Computed values

GGA-PBEsol predicts that LaInCaTe3 (Cmcm) has a formation enthalpy of -1.01 eV/atom.
AM05 gives Al4ZrGeSe10 (Amm2, no. 38) (remark: doubtful: it includes the strain energy of another functional's geometry) a formation enthalpy of -0.63 eV/atom.
vdW-DF-C09 predicts that BaPbHgO2Br2 (Cm, no. 8) has a formation enthalpy of -1.72 eV/atom.
SevenNet-0+D3(BJ) (machine-learned potential) predicts that C8H6Br4 (P-1) has a formation enthalpy of -0.15 eV/atom.
GGA-PBEsol gives ZrWCrC (P-6m2, no. 187) a formation enthalpy of 0.02 eV/atom.
HSE gives Cs2CdSnTeSe3 (Cm, no. 8) a formation enthalpy of -0.90 eV/atom.